DFT results

* orthorhombic Ni4Zr3Si3Ge (Imm2, orthorhombic): DFT (r2SCAN) maximum distance from Ge to its first-shell neighbors 2.832 Å
* PdGeS (Pca21), +1.5% biaxial strain in the (010) plane: hybrid DFT (HSE06) maximum distance from Ge to its first-shell neighbors 2.499 Å, strain along the (010) plane normal -0.714 %